DFT results

Q: What does HSE06+D3 give for CsLuMgS3 [Cmcm]?
A: The calculated bandgap energy is 3.87 eV.